Calculated properties

[r2SCAN on r2SCAN+rVV10 geometries] α-cristobalite SiO2(101) slab with Si-H coverage of 4.9/nm², C atom (in C5H9O2; bonded to H and 2 C) of reacted acetylacetone (enol) (turned into C5H9O2 (with H from the slab, on Si)), coverage 0.61 per nm² (remark: other products may be lower): Bader charge on C in the ground state = 0.15 e, Bader charge of C with the core hole (hole charge included) = -1.20 e, number of electrons gained by the adsorbate on core-hole formation from Bader analysis, which overestimates the charge transfer = 0.07
[DFT-r2SCAN] cubic yttrium oxide, Cu_Y, charge -2, on the Y site with 6 O at 2.25 to 2.33 Å (remark: such values missed their lab check): initial-state O 1s core-level binding energy shift relative to the pristine crystal for an atom 4.0 Å from the defect center = -0.42 eV
[DFT-HSE06] interstitial carbon near the 4H-SiC(1-100)/SiO2 interface, 5.1 Å into the amorphous SiO2 from interface 2, bonded to 1 O + 1 Si at charge +2, bonded to 1 O + 2 Si at charge -2 (remark: one site in one model; one charge is only metastable; includes a wider rearrangement of the stack; its depth differs with its charge; this method missed its lab check): -1/-2 CTL referenced to the VBM of amorphous SiO2 = 6.98 eV, thermodynamic transition level (-1/-2), energy below the conduction band minimum of amorphous SiO2 = 0.50 eV
[r2SCAN+rVV10 with PBEsol's Born charges and ε∞] rock-salt MgO with 1 Hf on Mg sites and 1 Mg vacancy in a 16-formula-unit supercell, lowest arrangement found, stress-free, space group I4/mmm, pseudocubic axes a ≤ b ≤ c, single domain at 0 K and fixed strain (remark: not checked against measurements; r2SCAN+rVV10 misses the rise in permittivity seen in real (Be,Mg)O films): large-signal ε_r (E ∥ c, ±1 MV/cm) = 11.3, c-axis induced polarization at E = 1 MV/cm = 0.91 μC/cm2, energy-storage density W at E = 1 MV/cm (E ∥ c) = 0.45 J/cm³
[r2SCAN ΔSCF] amorphous oxide with a metal composition of In:Ga:Zn = 3:2:1, In atom (neighbours O at 2.07, 2.16, 2.18, 2.29, 2.30 and 2.33 Å; nearest metal In at 3.29 Å), defect-free, quenched sample 6 (remark: not checked against measurements; a learned potential made the glass): E_B(In 3d) − ⟨E_B(In 3d, defect-free film)⟩ = -0.08 eV
[DFT-r2SCAN] a-In-Ga-O (cation ratio In:Ga = 3:1), In atom (bonded to 5 O; to 6 O without the defect; 2.67 Å from the defect) at an O vacancy (charge +2; the missing O was bonded to 3 In and 1 Ga; nearest metals Ga at 2.0 Å, In at 2.3 Å, In at 2.7 Å, In at 2.8 Å and In at 3.1 Å) (remark: not checked against measurements; a learned potential made the glass; without the cell's charged background, about 0.2 eV higher per unit of positive charge; with the core hole its sign may differ): In 1s XPS binding energy shift (initial-state approximation) referenced to the mean of all In sites in the defect-free film = 0.61 eV, initial-state ΔBE(In 1s) vs. the same atom without the defect = 0.41 eV
[DFT-PBEsol] polar orthorhombic (Pca21) Hf0.5Zr0.5O2 with Er on 6.25% of the cation sites and compensating vacancies on 1.56% of the O sites, clamped to the polar phase's (001) plane at +2% biaxial strain, in its own lowest orientation, one quasi-random Hf15Zr15Er2O63 cell (remark: not checked against measurements): smallest pseudocubic lattice constant = 4.988 Å, pseudocubic lattice parameter b_pc, with a_pc ≤ b_pc ≤ c_pc = 5.150 Å, longest cell edge in the pseudocubic setting = 5.357 Å
[r2SCAN+rVV10] perovskite-type GdScO3, (110) film at 0% biaxial strain, space group P-1 (remark: not checked against measurements): mean distance between gadolinium and its coordinating neighbours = 2.354 Å, shortest Gd bond length = 2.253 Å, ECoN(Gd) = 5.9, maximum displacement d_max of Gd from its ideal site = 0.34 Å, mean distance between scandium and its coordinating neighbours = 2.092 Å, shortest Sc bond length = 2.075 Å
[HSE06 ΔSCF] pseudomorphic Al0.25Ga0.75N on GaN(0001), N atom (bonded to 3 Ga at 1.86 to 2.02 Å and 1 Al at 1.91 Å; 3.2 Å from the defect's centre; 1.7 Å into the Al0.25Ga0.75N from the interface at the N face (000-1) of GaN) at an N vacancy (charge +3; 1.6 Å into the Al0.25Ga0.75N from the interface at the N face (000-1) of GaN) in a stack (remark: atoms' shifts narrowly missed their lab check; one small model of the interface; the alloy is an ordered stand-in): ΔBE (N 1s, same atom, with defect minus without) = 1.34 eV
[B3LYP-D4/C-PCM] aqueous silicon–hydrogen bond oxidation in the Si(SiH3)3–H cluster model of Si with H2O2 as the oxidizer, 4 further explicit waters, etchant at 1 mol/L, multistep oxidation (remark: this method missed its lab check): Gibbs energy change at 25 °C on going from the structure at the foot of the ωB97M-V barrier to the one at its top = 136.1 kJ mol⁻¹
[r2SCAN ΔSCF on r2SCAN+rVV10 geometries] hydroxylated monoclinic ZrO2(-111) surface (4.5 bridging OH/nm²), C atom (bonded to O and Ru; one of 3 alike) of intact adsorbed tricarbonyl(1,3-cyclohexadiene)ruthenium, coverage 0.75 per nm² (remark: its lab check passed, but had no case like this): C 1s BE (vs. E_vac of the adsorbate-free surface, one-point calibration to experiment) = 292.49 eV
[LAK on r2SCAN geometries] a-In-Ga-O (cation ratio In:Ga = 1:2), O atom (bonded to 3 In and 1 Ga; 3.06 Å from the defect) at interstitial H (charge -1; as H on metal; nearest metals Ga at 1.7 Å, In at 1.9 Å, Ga at 3.1 Å, Ga at 3.2 Å and In at 3.2 Å) (remark: such values missed their lab check; a learned potential made the glass; usually not the lowest form at this charge; includes a lasting rearrangement of the glass): ¹⁷O quadrupolar coupling constant C_Q = -1.02 MHz
[ωB97M-V/C-PCM//B3LYP-D4] aqueous-phase Al–O bond scission by HF + H3O⁺ in the Al2O3 model cluster Al(OH)F(H2O)-OAl(OH)2(H2O), 3 further explicit waters, etchant at 1 mol/L, its parts already together, a path on which the metal first binds the new group (remark: this method missed its lab check; includes the metal's uptake of water; the metal may hold too few waters; forms with a further bridge, which can be much lower, were left out): G_rel of the 1st TS (forming Al–F bond, 25 °C, zero at separated reactants) = -68.4 kJ mol⁻¹, intermediate free energy referenced to the free reactants (bond not yet broken, entering group other than water bonded to the metal, 25 °C) = -127.7 kJ mol⁻¹, Gibbs energy of the Al–O cleavage transition state (TS2) at 25 °C measured from the reactants at infinite separation = -90.6 kJ mol⁻¹, Gibbs free energy of the product complex relative to the separated reactants at 25 °C = -109.3 kJ mol⁻¹
[DFT-r2SCAN] yttrium interstitial in amorphous ZrO2, charge +3, mean over cells (remark: not checked against measurements; a learned potential made the glass; a lower path may be missing): effective migration barrier over 10 Å, measured from the lowest site = 4.62 eV
[PBEsol on HSE06 geometries] diamond cubic silicon (Fd-3m), Sn_Si-Au_Si pair, charge 0, spin 1/2, about Cs symmetry, nucleus: Si with 4 Si at 2.35 to 2.37 Å, 2.36 Å from the atom with the most spin, mean of 2 alike (remark: the isotropic part lacks core polarization): ²⁹Si isotropic hf coupling (A_xx + A_yy + A_zz)/3 = -11.4 MHz, ²⁹Si dipolar hyperfine coupling T (A∥ = a_iso + 2T) = -3.55 MHz
[PBE0-D3(BJ)/SMD//B3LYP-D4 with 12 explicit outer waters] reaction [Ce(H2O)8]³⁺ + C3H6NO3⁻ ⇌ [Ce(C3H6NO3)(H2O)6]²⁺ + 2 H2O in aqueous solution, ligand, in any protonation state: L-serinate (remark: the same calculation in ωB97M-V/SMD missed its lab check; the method's mean absolute error on like measurements is 3.3 log units): log10 of the association constant at 25 °C = 7.1
[DFT-r2SCAN] a-In-Zn-O (cation ratio In:Zn = 1:3), Zn atom (with a share of the trapped electrons; neighbours O at 1.97, 2.09 and 2.12 Å; nearest metal In at 2.55 Å; 4.7 Å from the defect) at interstitial H (charge -1; as a hydroxyl; nearest metals In at 2.6 Å, Zn at 2.7 Å, In at 2.7 Å, Zn at 2.9 Å and Zn at 2.9 Å) (remark: a learned potential made the glass; it may ionize in a larger cell; metals trap two of the electrons, and in HSE06 such forms are almost never as stable as charge +1; includes a lasting rearrangement of the glass): excess s-electron population in the atomic sphere over that of the same atom in the absence of the defect = 0.08
[DFT-HSE06] 2H-molybdenum disulfide, N_i, with the pure elements as reservoirs (remark: a lower state may be missing; not checked against measurements): most stable charge state with the Fermi level at midgap = 0.00 e
[r2SCAN on HSE06 geometries] C (carbon) (Fd-3m), Ru_C, charge +1, spin 1/2, about D2d symmetry, nucleus: C with 3 C at 1.51 to 1.52 Å and 1 Ru at 1.82 Å, 1.82 Å from the atom with the most spin, mean of 4 alike (remark: not a gapped ground state in this method): spin density integrated over the atom's Voronoi cell = 0.004 electrons
[optB88-vdW//rev-vdW-DF2] the reaction SiH3CH3* → SiH2CH3* + H* on Si-terminated tetragonal MoSi2(112) precovered with 6.5 CH3 per nm², 1.24 nm² cell (remark: the same calculation in rev-vdW-DF2 missed its lab check on clean surfaces' barriers; the surface itself rearranges; the layer rearranges into a lower form than its reference; the layer has a lower arrangement that the search missed; the barrier may be far too high, as the path may not begin at the reactant's lowest pose; counts from the reactant's rearranged layer; the top may be too high, as its layer is in a higher form than the reactant's; may include a further rebuilding of the surface; the barrier may be far too high, as the top wasn't joined to the reactant; no saddle, as the path falls straight to the products): activation energy along the proposed path, from the adsorbed reactant = 0.75 eV
[DFT-r2SCAN] substitutional Ru on Si sites at the MoSi2(110)/TiN(111) interface (tetragonal MoSi2, Ti-terminated TiN), one solute atom per 0.71 nm², matched at 4:9 surface cells, rotated by 0.1°, TiN strained by 0.9% and 0.6% (remark: this method missed its lab check; an idealized interface, with no sites tried inside the TiN; may not be fully relaxed; the conductor would break within itself first): Rice-Wang change in work of separation per solute atom, solute on the MoSi2 fracture surface (negative if embrittling) = -0.72 eV, change in work of separation per unit area, solute on the MoSi2 fracture surface = -0.16 J/m²
[optB88-vdW//rev-vdW-DF2] reaction SiH2Cl2* → SiHCl2* + H* on Ru/Si-terminated CsCl-type RuSi(110) with 3.1 PF3 per nm² preadsorbed, 0.97 nm² cell (remark: the same calculation in rev-vdW-DF2 missed its lab check on clean surfaces' barriers): activation energy of the reverse reaction from the separately adsorbed products = 0.57 eV, E_TS relative to the gas-phase reactant = -0.91 eV, difference in gas-referenced transition-state energy between the covered and clean surfaces (covered − clean) = 0.32 eV
[r2SCAN+rVV10] clean MgO(100), ligand transfer O* + COF2 → O-COF* + F*, which hands F to a top Mg atom (originally bonded to 5 O), 1.41 nm² cell (remark: the saddle may be that of another motion): fluorine-magnesium distance in the transition-state geometry, for the bond that forms = 2.30 Å, carbon-oxygen distance in the transition-state geometry, for the bond that forms = 1.30 Å, C-F separation at the saddle point (bond broken in the reaction) = 3.30 Å, lower bound on the imaginary-mode wavenumber of the transition state = 103 1/cm
[LAK on r2SCAN geometries] MgZnO2:W (space group Pmc2₁) with W substituting 12.5% of Mg, [W_Mg] = 2.6×10²¹ cm⁻³, ordered alloy, periodic array of neutral dopants, at the undoped r2SCAN lattice, no spin-orbit coupling (remark: not checked against measurements; the host is distorted throughout the cell; the conduction band edge is ill-defined): doping-induced shift of the lowest sublevel of the split conduction band edge (majority spin) = -1.502 eV, fraction of the majority-spin conduction-band-edge spectral weight in the lowest of its split levels = 43 %, doping-induced shift of the second-lowest majority-spin CBM sublevel = 0.933 eV, spectral weight of level 2 (second-lowest in energy) of the split conduction band edge, majority spin = 46 %